First-principles data

According to HSE, beta-TeO$_{3}$ has a total magnetic moment per atom of 0.0 μB per atom.
According to HSE, tetragonal UK$_{2}$S$_{4}$ [I4/mmm] has a calculated bandgap energy of 1.3 eV.
According to Boltzmann equation in PET-MAD, on a structure that the potential relaxed and DFT didn't, cubic RuVLiGe [F-43m] (temperature: 300) has a relative coherence contribution to the lattice thermal conductivity at 300 K (BTE, machine-learned potential) of 1.24 %, a Γ$_{4ph}$/Γ$_{total}$ of heat-carrying modes (300 K, BTE, ML potential) of 7.9 %, a MLIP-BTE mean free path Λ$_{50}$ at 50% thermal conductivity accumulation at 300 K of 41.3 nm, a κ$_{L}$ along a at 300 K (MLIP, BTE) of 18.55 W m⁻¹ K⁻¹, a b-axis lattice thermal conductivity at 300 K (machine-learned interatomic potential, phonon BTE) of 18.55 W m⁻¹ K⁻¹ and a c-axis lattice thermal conductivity at 300 K from the Boltzmann transport equation with a machine-learned potential of 18.55 W m⁻¹ K⁻¹.
At the r²SCAN level, trigonal Ho$_{2}$SrTe$_{3}$ [P-3m1] shows a volume per atom of 31 A^3/atom.
According to r²SCAN, tetragonal SnMgAg$_{2}$S$_{4}$ [I-4] has an E$_{form}$ of -0.7 eV atom⁻¹.
According to the Boltzmann equation for a metal (on r2SCAN's electron-phonon coupling, with PBEsol's spin-orbit correction), tetragonal HfLuN$_{2}$ [P4/mmm] (spin-orbit: if heavy) has a phonon contribution to the electrical resistivity at 300 K of 13.73 μΩ·cm, a ρ$_{ph}$(300 K) along the best-conducting direction (r2SCAN, SOC-corrected where applicable) of 12.48 μΩ·cm, a resistivity along the most resistive direction divided by that along the least resistive (r²SCAN, any spin-orbit correction included) of 1.16, a conduction-electron mean free path at 300 K calculated with r2SCAN plus any correction for spin-orbit interaction of 8.8 nm, a r2SCAN Drude scattering time τ of electrons at 300 K, including any SOC correction of 7.9 fs and a 300 K resistivity of 8-nm-wide square nanowires from r2SCAN, corrected for spin-orbit interaction where applicable of 22.3 μΩ·cm.
According to HSE06 with spin-orbit coupling, tetragonal BiY$_{2}$Ca$_{7}$LiS$_{4}$F$_{16}$ [I4mm] has a HSE06+SOC band gap of 0.37 eV, a spin splitting at the top of the valence band with the HSE06 hybrid functional of 0.000 meV, a HSE06 k-linear spin-splitting coefficient at the VBM of 0.00 eV Å, a Rashba character of the spin texture around the valence band maximum in HSE06 of 0.00 %, a CBM spin splitting (HSE06) of 250 meV and a HSE06 linear spin-splitting constant α$_{CBM}$ of 4.20 eV Å.
At the AMSET without the carriers' screening of phonons (r2SCAN's bands fitted to HSE06's, with spin-orbit coupling) level, rhombohedral InBiSi$_{2}$Te$_{6}$ [R3] (temperature: 900, bands: hse06, carriers: electrons, doping: 19) shows an electron POP scattering rate at 900 K (undoped crystal) of 184.9 per ps and a Seebeck coefficient calculated with AMSET at 900 K and an electron concentration of 10¹⁹ cm⁻³ of -402 μV K⁻¹.